According to transition-state theory on optB88-vdW//r2SCAN+rVV10, the reaction MoO2Cl2 → MoO2Cl* + Cl* at a full inhibitor layer of hexamethyldisilazane (bound by SiMe3(NHSiMe3) → SiC3H10N* + SiC3H9*; 1.3 per nm²) on bare Mo(110) slab (at a gas pressure of 10 Pa, in a 1.54 nm² simulation cell) (remark: not checked against measurements; an unconfirmed saddle; the adsorbed precursor is ionized, so this holds only at about one per cell; the inhibitors move aside, over an unknown barrier; with estimated vibrations) has a log10 of the site-normalized net reaction rate in s⁻¹ at 250 °C, with competing channels neglected of 4.2, a log10 of the site-normalized net reaction rate in s⁻¹ at 400 °C, with competing channels neglected of 4.2 and a log10 of the site-normalized net reaction rate in s⁻¹ at 550 °C, with competing channels neglected of 4.1.
At the r2SCAN+rVV10 level, ZrO₂ (polar orthorhombic Pca2₁) doped with Mg on 3.12% of the cation sublattice and charge-balanced by vacancies on 1.56% of O sites ((111) film, -2% biaxial strain, Zr₃₁MgO₆₃ SQS cell, homogeneous polarization switching with polar and spacer layers interchanged) (remark: this method missed its lab check; real films switch at far lower fields) shows an intrinsic coercive field from the maximum slope of the switching path, forward of 7.8 MV/cm and an intrinsic coercive field from max. dE/dP along the path, backward switching of 5.1 MV/cm.